First-principles data

PBEsol on HSE06 geometries run on zinc-blende GaAs, nearest-neighbor H_i–Se_As pair, charge +1, spin 1/2, about C3v symmetry, nucleus: As with 4 Ga at 2.42 to 2.45 Å, 4.61 Å from the atom with the most spin, mean of 3 alike (remark: this charge is never the stable one) finished: quadrupole coupling constant e²qQ/h of ⁷⁵As = -8.31 MHz, integrated spin magnetization in the atom's Voronoi volume = 0.037 electrons